Computed values

HSE06 ΔSCF run on Al2O3 on GaN(0001), Ga atom (bonded to 1 O at 1.89 Å and 3 N at 1.94 to 1.96 Å; 2.6 Å from the defect's centre; 0.9 Å into the GaN from the interface at the Ga face (0001) of GaN) at interstitial H (charge -1; 2.7 Å into the GaN from the interface at the Ga face (0001) of GaN) in a stack (remark: atoms' shifts narrowly missed their lab check; one small model of the interface; the glass has partly ordered) finished: Ga 2p binding energy shift referenced to the average in the interior of defect-free GaN = -0.15 eV
r2SCAN run on 2H-molybdenum(IV) sulfide, Ti atom occupying a Mo lattice site (Ti_Mo), N↑ − N↓ equivalent to 1 μB at q = -1 and 0 μB at q = -2 (remark: an unsure charge correction; such values missed their lab check) finished: Franck–Condon energy EFC in final charge state -1, from the ground-state geometry of initial charge state -2 = 0.01 eV, Huang-Rhys parameter for charge state -1, from the relaxed geometry of charge state -2 = 0.44, effective phonon energy ħΩ in charge state -1, along the -1/-2 configuration coordinate = 28 meV, Franck–Condon energy EFC in final charge state -2, from the ground-state geometry of initial charge state -1 = 0.01 eV, Huang-Rhys parameter for charge state -2, from the relaxed geometry of charge state -1 = 0.44, effective phonon energy ħΩ in charge state -2, along the -1/-2 configuration coordinate = 28 meV
HSE06 run on m-hafnium dioxide, Ba atom occupying a Hf lattice site neighboring a Sn atom occupying a Hf lattice site (Ba_Hf–Sn_Hf), most stable geometry for each charge state (remark: it may have changed its form; not checked against measurements) finished: strain-induced shift in formation energy under -2% in-plane biaxial strain on (001), q = -2, EF = E_VBM = 817 meV
RPBE//rev-vdW-DF2 run on SiHI2* on Si-terminated PtSi(011) (b < a < c) at a preadsorbed Cl coverage of 6.3 nm⁻², slab area 1.58 × 10⁻¹⁴ cm² per cell (remark: the same calculation in rev-vdW-DF2 missed its lab check on clean surfaces) finished: reaction energy to form it from the gases HI, SiH4 and H2 = 0.47 eV, ΔΔE_ads vs. clean surface (positive = weaker binding) = 2.33 eV
r2SCAN+rVV10 run on noncentrosymmetric orthorhombic Pca2₁ polymorph of ZrO2, biaxial strain +2% in the (011) film plane, domain-wall-free switching along the path that swaps polar and spacer layers (remark: not checked against measurements) finished: transition-state energy for polarization switching, relative to the initial polar state = 42.4 meV per formula unit, Psp (half the switching charge along c) = 47.7 μC cm⁻², spontaneous polarization along the film normal = 33.0 μC cm⁻²
r2SCAN + defect scattering theory run on AlZr (No. 63), O interstitial defect neighboring a Zr-site vacancy (O_i–V_Zr) (remark: not checked against measurements; only metastable, as the same atoms are lower as a pair) finished: Δρ0,avg/c in the dilute limit = 51.8 μΩ cm per at.%, a-axis residual resistivity per atomic percent in the dilute limit = 23.1 μΩ cm per at.%, dilute-limit defect resistivity per at.% for current along b = 74.0 μΩ cm per at.%, residual resistivity increase per at.% of defects along [001], dilute limit = 58.2 μΩ cm per at.%
r2SCAN run on elemental silicon (No. 227), Mn dopant on the Si lattice site at the Shockley partial with 90° between its line and Burgers vector, Burgers vector 1/6⟨112⟩, line along ⟨110⟩, glide plane (111), core structure: glide set, with the double-period reconstruction, one defect per 15.4 Å of line finished: nearest-neighbour distance of Mn in the bulk, charge state 0 = 2.41 Å, q_Löwdin(Mn), bulk, defect charge 0 = 0.85 e, local magnetic moment of Mn in the bulk host, charge state 0 (Hirshfeld partitioning) = 3.49 Bohr magnetons, bulk defect relaxation volume (q = 0) = 2.8 Å3
HSE06 ΔSCF on r2SCAN+rVV10 geometries run on α-cristobalite SiO2(101) with 2.4 OSiMe3 and 2.4 OH per nm², Mo atom (bonded to 5 Cl, and to O of the surface) of intact adsorbed MoCl5, coverage 0.61 per nm² (remark: its lab check passed, but had no case like this; one of several forms of this termination; its calibration, in a metal, may not carry over; less sure, as electrons probably drifted into a level that the hole pulls down; about the mean of a spin-split line; functionals disagree widely; less sure for a transition metal in a compound) finished: Mo 3d5/2 core ionization energy (relative to the vacuum level of the surface with no adsorbate, calibrated using one experimental peak) = 238.05 eV